DFT results

[MACE-MPA-0+D3(BJ) (machine-learned potential)] ordered In₀.₈₇₅Ga₀.₁₂₅Se (Cm): bulk modulus K = 28 GPa
[DFT-r2SCAN] LiPtPd2 (Cmmm): bulk modulus K = 156 GPa
[PET-OMat-S (machine-learned potential)] HfTiNb2Co2Si4 (Cm): bulk modulus K = 180 GPa
[SevenNet-l3i5 (machine-learned potential)] BaAl₂Ti₂O₈ (P-3): bulk modulus K = 66 GPa
[DFT-PBEsol] ordered Cd₀.₆Zn₀.₄Se₀.₄Te₀.₆ (Imm2): bulk modulus K = 49 GPa
[PET-MAD-S 1.6 (machine-learned potential)] BaScAuSe3 (P21/m): bulk modulus K = 48 GPa
[DFT-PBEsol] Hf₂WSi₂ (P4/mbm): bulk modulus K = 192 GPa
[DFT-PBEsol] Rh6NiPt (Cmmm) (remark: doubtful: it relaxed to a cell whose proportions differ from the given one's by over 8%): bulk modulus K = 284 GPa
[MACE-MPA-0 (machine-learned potential)] Cu2NiPd4 (C2/m): bulk modulus K = 152 GPa
[MACE-MPA-0 (machine-learned potential)] Sc2Hf2N3 (C2/m): bulk modulus K = 175 GPa
[PET-MAD-S 1.6 (machine-learned potential)] HfWSi2C4 (P3m1) (remark: doubtful: the cell is unstable against strain in DFT): bulk modulus K = 198 GPa
[EAM (force field)] Fe₂Pd₃Pt₃ (Fmmm) (remark: not the ground state): bulk modulus K = 247 GPa